optB86b-vdW gives Rb2ZnGeSe4 in I-42m a formation energy of -0.84 eV/atom.
r²SCAN gives KAg2YCl6 in R-3 a formation energy of -1.77 eV/atom.